DFT results

Formula & Symmetry & Theory & Result \\
\hline
Sn$_{7}$Te$_{10}$ (tin telluride) & R-3m, rhombohedral & r2SCAN+rVV10 & D(E$_{F}$) with spin-orbit interaction 0.47 per eV per atom \\
Sc$_{3}$PtC (scandium platinum carbide) & Imma, orthorhombic & DFT (r2SCAN) & volume-specific absorption cross-section σ$_{abs}$/V of a small sphere in H₂O (400–700 nm) 15 μm²/μm³; volume-specific absorption cross-section σ$_{abs}$/V of a small sphere in H₂O (700–1350 nm) 8.9 μm²/μm³ \\
Hf3Co8Pd & R3m & DFT (r2SCAN) & ⟨q$_{Bader}$⟩(Hf) 1.53 e; ⟨q$_{Bader}$⟩(Co) -0.48 e; ⟨q$_{Bader}$⟩(Pd) -0.75 e \\
Mg3PtSn & C2/m & DFT (r2SCAN) & volume-specific absorption cross-section σ$_{abs}$/V of a small sphere in H₂O (400–700 nm) 14 μm²/μm³; volume-specific absorption cross-section σ$_{abs}$/V of a small sphere in H₂O (700–1350 nm) 5.5 μm²/μm³ \\
Ta4Nb5Pt2 & C2/m & DFT (r2SCAN) & bare Drude plasma energy 3.83 eV; unscreened plasma energy (minimum over polarisation directions) 3.17 eV; energy of the lowest-lying plasmon 21.69 eV; plasmonic figure of merit −ε′/ε″ at 633 nm 0.32; opaque-surface solar absorptance α$_{sol}$ 32 %; VLT (10 nm film) 16 % \\
rubidium manganese uranium selenide Rb2Mn2USe6 & C2/m, #12 & r2SCAN+rVV10 & charge-current spin polarization P$_{j}$ 100 % \\
Y$_{5}$Co$_{2}$B$_{6}$ (yttrium cobalt boride) & R-3m, rhombohedral & DFT (r2SCAN) & Co-site V$_{zz}$ -1.12 ×10²¹ V/m²; electric field gradient asymmetry η at the cobalt nucleus 0.00; absolute value of eQV_zz/h at the cobalt nucleus 11.3 MHz; highest pure quadrupole resonance frequency of cobalt 2.43 MHz; B-site V$_{zz}$ 0.50 ×10²¹ V/m²; electric field gradient asymmetry η at the boron nucleus 0.19 \\
SrCaMgBi$_{2}$ intermetallic & Cmc2$_{1}$, orthorhombic & r2SCAN+rVV10 & energy separation between the two highest valence bands 0.29 eV \\